Simulation summary

orthorhombic Ti₂W₂Co₂CuPt (No. 69) by PBEsol => longitudinal sound speed in the polycrystalline material 5.279 km/s, transverse elastic wave velocity in the polycrystal 2.670 km/s, θD from the mean sound velocity 374.9 K
monoclinic Nb₂TaMo₃ (No. 10) by PBEsol => longitudinal sound speed in the polycrystalline material 5.562 km/s, transverse elastic wave velocity in the polycrystal 2.702 km/s, θD from the mean sound velocity 356.4 K
cubic LiCu₃TiS₄ (No. 215) by PET-MAD-S 1.6 (machine-learned potential) => longitudinal sound speed in the polycrystalline material 4.976 km/s, transverse elastic wave velocity in the polycrystal 2.747 km/s, θD from the mean sound velocity 345.8 K
cubic LiZrPdAl (No. 216) by PET-OMAD-S (machine-learned potential) => longitudinal sound speed in the polycrystalline material 5.485 km/s, transverse elastic wave velocity in the polycrystal 2.941 km/s, θD from the mean sound velocity 390.1 K
monoclinic SnSi₃Ge₂N₈ (No. 6) by PET-OMAD-S+D3(BJ) (machine-learned potential) => longitudinal sound speed in the polycrystalline material 7.253 km/s, transverse elastic wave velocity in the polycrystal 3.946 km/s, θD from the mean sound velocity 576.7 K
cubic TlKHgTe (No. 216) by PET-OMat-S (machine-learned potential) => longitudinal sound speed in the polycrystalline material 1.841 km/s, transverse elastic wave velocity in the polycrystal 0.804 km/s, θD from the mean sound velocity 82.41 K
MgTiPtCu (F-43m) by EAM (force field) => longitudinal sound speed in the polycrystalline material 4.405 km/s, transverse elastic wave velocity in the polycrystal 1.812 km/s, θD from the mean sound velocity 239.8 K
NbRuCuAl (F-43m) by PET-OMAD-S (machine-learned potential) => longitudinal sound speed in the polycrystalline material 5.151 km/s, transverse elastic wave velocity in the polycrystal 1.917 km/s, θD from the mean sound velocity 267.4 K
zinc-blende BeS (No. 216) by PET-MAD-S 1.6 (machine-learned potential) => longitudinal sound speed in the polycrystalline material 8.838 km/s, transverse elastic wave velocity in the polycrystal 5.322 km/s, θD from the mean sound velocity 719.6 K
monoclinic Y₂Cu₃Al (No. 8) by PBEsol => longitudinal sound speed in the polycrystalline material 4.561 km/s, transverse elastic wave velocity in the polycrystal 2.134 km/s, θD from the mean sound velocity 273.3 K
orthorhombic Zr₃MoSi₂ (No. 42) by PBEsol => longitudinal sound speed in the polycrystalline material 6.587 km/s, transverse elastic wave velocity in the polycrystal 3.895 km/s, θD from the mean sound velocity 495.6 K
cubic Ru₄Zr₃Ge (No. 229) by PBEsol => longitudinal sound speed in the polycrystalline material 5.806 km/s, transverse elastic wave velocity in the polycrystal 3.046 km/s, θD from the mean sound velocity 403.4 K